{"formula": "gaseous Cr(PF3)5", "xc": "PBE0-D3(BJ)", "shortest Cr-P bond length (center to ligand) [Å]": 2.135, "longest Cr–P distance from central atom to ligand [Å]": 2.200, "intrinsic atomic orbital (IAO) charge of the central Cr atom [e]": -0.27, "Bader partial charge on the Cr centre [e]": 0.62}